DFT results

Ti in P63/mmc, La on Ti's site by r²SCAN → local magnetic moment on La 0 μ_B, relaxation volume 13.1 Å^3, closest La-Ti contact 3.01 angstrom